| Compound | Symmetry | System | experimental value | Theory | Electron affinity [eV] |
|---|---|---|---|---|---|
| FeSi-type OsSi(1 1 1) | - | Os-terminated, with 3 Si beneath, from the bulk band edges | - | DFT-r2SCAN | 4.21 |
| Sr2CrMoO6 | C2/m | (001) surface, ending in half a plane of Cr over O, from the bulk band edges | - | r2SCAN+U | 2.30 |
| orthorhombic Cu2MgSiSe2S2(0 0 1) | Fmm2 | terminated by half a layer of Cu, with 2 Se beneath, from the bulk band edges | - | DFT-r2SCAN | 3.32 |
| monoclinic Rb2ZnI4(0 0 1) | P21/m | Rb-terminated, with I beneath, from the bulk band edges | - | r2SCAN+rVV10 | 1.79 |
| Ti2VO6 | P42/mnm | (101) surface, ending in half a plane of V over O, from the bulk band edges | - | r2SCAN+U | 5.25 |
| rhombohedral WO3(11-20) | R-3c | terminated by half a layer of W, with O beneath, from the bulk band edges | WO3 (P21/c): electron affinity 6.4 eV | DFT-HSE06 | 7.10 |
| triclinic BiHP4O12(0 0 1) | P-1 | O-terminated, with O and PO beneath, from the bulk band edges | - | DFT-r2SCAN | 3.44 |
| gamma-MnP4(1 1 0) | - | P-terminated, with P, P, P and MnP2 beneath, from the bulk band edges | - | DFT-r2SCAN | 4.50 |
| Cs3Y2Br9 | R-3c | (11-20) surface, ending in 2 Br over 2 Cs, from the bulk band edges | - | r2SCAN+rVV10 | 1.94 |
| rhombohedral BaNiF6(01-12) | R-3m | F-terminated, with 2 F beneath, from the bulk band edges | - | r2SCAN+U | 6.88 |
| cubic FeSi64(1 0 0) | P-43m | terminated by 7 Si (out of 8 Si), with FeSi8 beneath, from the bulk band edges | - | DFT-r2SCAN | 4.32 |
| tetragonal ordered BeSe0.5S0.5(1 0 3) | I-42d | terminated by half a layer of Be, with S beneath, from the bulk band edges | - | DFT-HSE06 | 3.18 |